{"formula": "KSbTeO6", "sg": "P312", "xc": "r2SCAN meta-GGA", "m_e* in the ab plane [mₑ]": 0.44, "electron effective mass along c [mₑ]": 0.97}
{"formula": "K3Rh2IrSe6", "sg": "C2/m", "xc": "r2SCAN meta-GGA", "effective mass of electrons along the crystallographic a axis [mₑ]": 0.33, "electron effective mass along the b axis [mₑ]": 0.35, "conduction-band effective mass normal to the (001) plane [mₑ]": 0.62}
{"formula": "Li2FeScO4", "sg": "Imma", "xc": "r²SCAN+U", "effective mass of electrons along the crystallographic a axis [mₑ]": 0.79, "electron effective mass along the b axis [mₑ]": 5.5}
{"formula": "CaMg2Sb2", "sg": "P-3m1", "xc": "r²SCAN+rVV10", "m_e* in the ab plane [mₑ]": 0.24, "electron effective mass along c [mₑ]": 1.3}
{"formula": "C14H16Cl2N2O6", "sg": "P-1", "xc": "r²SCAN+rVV10", "effective mass of electrons along the crystallographic a axis [mₑ]": 12}
{"formula": "ZrPN3", "sg": "C2/c", "xc": "r2SCAN meta-GGA", "m_e* at 26° from [101] [mₑ]": 0.56, "m_e* at 9° from [10−1] [mₑ]": 1.0, "electron effective mass along the b axis [mₑ]": 2.0}
{"formula": "Na3TcBr7", "sg": "Cm", "xc": "r²SCAN+rVV10", "electron effective mass along the b axis [mₑ]": 8.0, "m_n* at 5° to the bc-plane normal [mₑ]": 8.8, "electron mass 5° off the c-axis [mₑ]": 11}
{"formula": "Ga2AlCrS6", "sg": "C2/c", "xc": "r2SCAN meta-GGA", "electron effective mass at 27° from the normal to the ab plane [mₑ]": 3.3, "conduction-band effective mass along the [10−1] axis [mₑ]": 4.4, "electron effective mass along the b axis [mₑ]": 6.9}
{"formula": "N2TeS2", "sg": "C2/m", "xc": "r²SCAN+rVV10", "effective mass of electrons along the crystallographic a axis [mₑ]": 0.17, "electron effective mass along the b axis [mₑ]": 0.17}
{"formula": "RbTlV2Cl8", "sg": "R-3", "xc": "r²SCAN+U+rVV10", "m_e* in the ab plane [mₑ]": 14, "electron effective mass along c [mₑ]": 16}
{"formula": "KAtF2", "sg": "R-3m", "xc": "r2SCAN meta-GGA", "m_e* in the ab plane [mₑ]": 1.1, "electron effective mass along c [mₑ]": 0.57}
{"formula": "NaTl2US4", "sg": "P2/m", "xc": "r²SCAN+rVV10", "electron effective mass at 8° from the normal to the ab plane [mₑ]": 5.4, "electron effective mass along the b axis [mₑ]": 7.7, "effective electron mass at 8° to the a direction [mₑ]": 18}
{"formula": "CuCo(SO4)2", "sg": "P21/c", "xc": "r²SCAN+U", "electron mass 2° off the c-axis [mₑ]": 5.5, "electron effective mass along the b axis [mₑ]": 9.6}
{"formula": "Tl2BaMo2O8", "sg": "R-3m", "xc": "r2SCAN meta-GGA", "m_e* in the ab plane [mₑ]": 2.6, "electron effective mass along c [mₑ]": 2.5}
{"formula": "MgUI6", "sg": "P-31m", "xc": "r²SCAN+rVV10", "m_e* in the ab plane [mₑ]": 10, "electron effective mass along c [mₑ]": 20}
{"formula": "CdPoI", "sg": "C2/m", "xc": "r²SCAN+rVV10", "m_e* at 15° from [101] [mₑ]": 0.15, "electron effective mass along the b axis [mₑ]": 0.23, "m_e* at 12° from [10−1] [mₑ]": 0.39}
{"formula": "C7H7NO", "sg": "P21/c", "xc": "r²SCAN+rVV10", "effective electron mass at 11° to the a direction [mₑ]": 2.4, "electron effective mass along the b axis [mₑ]": 3.9, "electron effective mass at 11° from the normal to the ab plane [mₑ]": 7.7}
{"formula": "ThFeAsN", "sg": "P4/nmm", "xc": "r2SCAN meta-GGA", "m_e* in the ab plane [mₑ]": 0.54, "electron effective mass along c [mₑ]": 2.1}
{"formula": "Ca2HfS4", "sg": "Pbam", "xc": "r2SCAN meta-GGA", "electron effective mass along c [mₑ]": 0.27, "effective mass of electrons along the crystallographic a axis [mₑ]": 1.3, "electron effective mass along the b axis [mₑ]": 3.5}
{"formula": "Si(NH3)2F4·2NH3", "sg": "Cmce", "xc": "r²SCAN+rVV10", "electron effective mass along c [mₑ]": 0.55, "electron effective mass along the b axis [mₑ]": 0.57, "effective mass of electrons along the crystallographic a axis [mₑ]": 0.57}
{"formula": "K3USn2S6", "sg": "C2/m", "xc": "r²SCAN+rVV10", "electron effective mass along the b axis [mₑ]": 6.4, "effective mass of electrons along the crystallographic a axis [mₑ]": 14}
{"formula": "AgGaTeS", "sg": "Cc", "xc": "r²SCAN+rVV10", "electron effective mass at 3° from the normal to the ab plane [mₑ]": 0.13, "effective electron mass at 3° to the a direction [mₑ]": 0.14, "electron effective mass along the b axis [mₑ]": 0.15}
{"formula": "Ba2YCoO5", "sg": "P21", "xc": "r²SCAN+U", "effective mass of electrons normal to the (100) plane [mₑ]": 14, "electron effective mass along c [mₑ]": 38}
{"formula": "La6FeCl11", "sg": "C2/m", "xc": "r²SCAN+rVV10", "electron mass 8° off the c-axis [mₑ]": 44}